crystal  symmetry  theory  remark  shear modulus (Hill average) [GPa]  Young's modulus (Hill average) [GPa]
orthorhombic CdMnZnSe3  #44  PET-OMat-S (machine-learned potential)  not the ground state  17.36  46.56